Computed values

Crystal & Space group & Method & Result \\
\hline
HfZr3Zn2 & #99 & HSE06 & elastic constant C33 144.3 GPa; elastic constant C44 102.5 GPa; Poisson's ratio (Hill average) 0.261; longitudinal speed of sound in a polycrystal 4.867 km/s; transverse speed of sound in a polycrystal 2.769 km/s; elastic Debye temperature 335.3 K \\
HfTi3Ge2 & #107 & PBEsol & elastic constant C33 290.7 GPa; elastic constant C44 81.31 GPa; Poisson's ratio (Hill average) 0.300 \\
ZrRu3Si2 & #191 & PBEsol & elastic constant C33 394.9 GPa; elastic constant C44 120.8 GPa; Poisson's ratio (Hill average) 0.292; longitudinal speed of sound in a polycrystal 6.705 km/s; transverse speed of sound in a polycrystal 3.631 km/s; elastic Debye temperature 488.7 K \\
AgCuZnPbSe4 & I-4 & PBEsol & elastic constant C33 69.76 GPa; elastic constant C44 23.53 GPa; Poisson's ratio (Hill average) 0.372; longitudinal speed of sound in a polycrystal 3.543 km/s; transverse speed of sound in a polycrystal 1.599 km/s; elastic Debye temperature 184.1 K \\